Computed values

* α-germanium, Mn interstitial, at the measured lattice, charge +1, spin 2, about C3v symmetry, nucleus: Ge with 4 Ge at 2.44 to 2.45 Å, 6.32 Å from the atom with the most spin, mean of 6 alike: DD-PBE0 on HSE06 geometries (remark: the isotropic part lacks core polarization) isotropic ⁷³Ge hyperfine coupling a 1.40 MHz, axial ⁷³Ge hyperfine coupling b (A∥ = a + 2b) -0.05 MHz